Compound, System, Method, Remark, Result
"H/Si(100)-(2×1) (1 ML, one H per dimer atom)", "surface Si atom (bonded to H and 2 Si, and to Cl of the adsorbate; level with the adsorbate-free surface's top heavy atom) beside reacted SOCl2 (split into ClOS (on Si) and Cl (on Si)), coverage 0.85 per nm²", r2SCAN+rVV10, other products may be lower, d(Si–H) 1.49 Å; length of the Si–Si bond 2.35 Å; Si–Cl bond length to the adsorbate 2.08 Å
amorphous SiO2 with 4.1 OH groups/nm², "Si atom (in C2H6NSi; bonded to H, N and C, and to O of the surface) of the adsorbed product of the step O-SiH(NMe2)2* → O-SiH(NMeCH2)* + HNMe2 (earlier: SiH(NMe2)3 binds at O-H and loses NMe2 as HNMe2), coverage 0.69 per nm²", r2SCAN+rVV10, "one small patch, and a learned potential made the glass; the surface is metastable, as it has a lower form; the product may have lower forms", d(Si–H) 1.47 Å; d(Si–N) 1.74 Å; d(Si–C) 1.81 Å; Si(adsorbate)-O(surface) bond distance 1.61 Å; height above the topmost non-hydrogen atom of the adsorbate-free surface 0.2 Å